| crystal | space group | system | method | result | observed |
|---|---|---|---|---|---|
| rhombohedral AlN | R3m | - | r2SCAN | lattice constant a 3.096 Å; lattice constant c 37.68 Å; density 3.265 g/cm³; mean distance to the nearest neighbour 1.890 Å | AlN (cph, P63mc): density 3.27 g/cm³ (from lattice parameter) |
| CsIrTe2 | R-3m | +1.5% uniaxial strain along [0001] | r2SCAN | lattice constant a 4.149 Å; lattice constant c 25.19 Å; density 7.698 g/cm³; mean distance to the nearest neighbour 2.980 Å; shortest distance from Ir to its first shell of neighbours 2.712 Å; longest distance from Ir to its first shell of neighbours 2.712 Å | - |
| 4H-SiC | - | - | r2SCAN | lattice constant a 3.077 Å; lattice constant c 10.07 Å; density 3.225 g/cm³; mean distance to the nearest neighbour 1.884 Å | a = 3.08 Å (4H, may contain about 1 at% Al, X-ray diffraction), density 3.21 g/cm³ (4-layer polytype, ceramic, sintered, mixed 4H/6H, powder with 0.6 wt% O) |
| FeCu3C6N6 | P-31m | - | r2SCAN | lattice constant a 6.473 Å; lattice constant c 7.046 Å; density 2.615 g/cm³; mean distance to the nearest neighbour 1.326 Å | - |